Calculated properties

When K4HfCS6 (Imm2) is calculated with r2SCAN meta-GGA, the ΔEf is -1.14 eV per atom.
When HfIr3CoRh2As4 (Pm) is calculated with r2SCAN meta-GGA, the calculated E_gap is 0.00 eV.
We ran DFT (PBEsol) on Zr3CN (R3c) and found that its ΔEf is -1.15 eV per atom.
We ran DFT (PBE) on the point defect In_{Ga} in zincblende gallium nitride (F-43m) (1 out of 16) and found that its substitution energy E_sub is 1.48 eV.
We ran DFT (PBEsol) on a neutral Se vacancy in a sheet of CdSbSe3 (30-atom cell) and found that its separation of the outermost nuclei along the surface normal is 4.547 Å, its mean outward NN displacement Δr around the defect is -0.243 Å and its displacement d_max of the most displaced host atom is 0.810 Å.
We ran rSCAN on the neutral point defect Ti_{Sr} in tetragonal STO (40-site supercell) (remark: doubtful: the moment doesn't fit the electron count, so bands are partly filled on this k-mesh) and found that its M_tot per cell is 0.621 μB and its largest local magnetic moment (spin contribution) is 0.819 μB.
When ordered Cs0.5Rb0.5H (R-3m) is calculated with PBE+D4 (remark: doubtful: it includes the strain energy of another functional's geometry), the ΔEf is -0.27 eV per atom.
We ran SevenNet-0 (machine-learned potential) on Hf3ZrO8 (Immm) and found that its ΔEf is -3.51 eV per atom.